Simulation summary

Formula & Space group & System & Functional & Remark & Result \\
\hline
tetragonal CaPtZnAl₂(1 0 0) & I4mm & 10.3 Å film & DFT (PBEsol) & - & density of states within about 0.2 eV of the Fermi level 0.570 states/eV per atom \\
monoclinic FeIr₅(0 1 0) & Cm & 6.8 Å film & DFT (PBEsol) & - & work function 4.90 eV \\
scheelite-type scandium vanadate & - & cadmium dopant on a vanadium site (Cd(V)), 1 in 4 & DFT (r2SCAN) & - & lattice constant c 10.37 Å; mean distance from the doped site to its 4 nearest neighbours 2.308 Å; change in volume per atom 11.73 % \\
tetragonal BaFeCoP₂(1 0 0) & I-4m2 & 3.7 Å film & DFT (r2SCAN) & doubtful & surface energy 1.21 J/m² \\